InPO4 (I-4) | GGA-PBEsol | transverse speed of sound in a polycrystal: 1.617 km/s | elastic Debye temperature: 207.0 K
BaFe2Si2N (I4/mmm) | GGA-PBEsol | formation energy: -0.56 eV/atom
Zn2Pd3Ti (P4/mmm) | MACE-MPA-0 (machine-learned potential) | volume: 15.0 Å³/atom
In2ZrN2 (R-3m) | rVV10 | lowest optical phonon at the zone centre (negative if imaginary): 26.78 cm⁻¹